BaAg2TiSe4 (010) (I222), 7.5 Å thick; DFT (PBE) (remark: doubtful: it includes the strain energy of another functional's geometry); E_surf 0.08 J m⁻²
VWN2 (100) (Imm2), 7.0 Å thick; r²SCAN+SOC (remark: doubtful: it includes the strain energy of another functional's geometry); E_surf 2.83 J m⁻²
B2 LaHg (110), 13.8 Å thick; DFT (LDA) (remark: doubtful: it includes the strain energy of another functional's geometry); E_surf 0.86 J m⁻²
ScAlN2 (11-20) (P3m1), 8.3 Å thick; DFT (PBEsol); E_surf 1.57 J m⁻²
PtSn4 (Ccce), (001) surface, 12.8 Å film; DFT (PBEsol); E_surf 0.78 J m⁻²
YTlGe (Cmcm), (010) surface, 20.7 Å film; PET-OMat-S (machine-learned potential); E_surf 0.90 J m⁻²
TiTaGe2 (010) (Amm2), 6.0 Å thick; DFT (LDA); E_surf 1.93 J m⁻²
TiGe (0001) (P6_3/mmc), 7.6 Å thick; DFT (r2SCAN) (remark: doubtful: it includes the strain energy of another functional's geometry); E_surf 1.27 J m⁻²